DFT results

Formula & Case & Method & Remark & Bulk-to-segregation-site energy difference for the solute, substitutional in bulk CuAl$_{2}$ as reference (negative = exothermic segregation) [eV] \\
\hline
titanium substituting for aluminum at the metastable Σ5 (310)[001] symmetric tilt GB in θ-CuAl$_{2}$ & substitutional at an Al site 2.6 Å from the GB plane, one solute per 0.91 nm² & DFT-r2SCAN & not checked against measurements & -0.48 \\